compound; space group; system; functional; calculated band gap [eV]
Ba2LuGaAu2Te6; C2/m; -; hybrid DFT (HSE06); 0.25
PbMg4S3Se2; I4mm; -; DFT (r2SCAN); 1.33
Ca3HfGeO7; I4mm; on the lattice of Sr3HfGeO7; DFT (r2SCAN); 2.94
CsFeI3; P63/mmc; spins alternating (0001) planes; DFT (r2SCAN); 0.75
Al3VO7; R3m, rhombohedral; on the lattice of Ga3VO7; GW (G₀W₀@r2SCAN); 6.09
IrCu4; Immm, orthorhombic; -; TASK; 0.00
MgNiSn2O6; R3, rhombohedral; -; hybrid DFT (HSE06); 3.55
Be3CdHg3S7; R3m, rhombohedral; -1% uniaxial strain along [0001]; hybrid DFT (HSE06); 1.31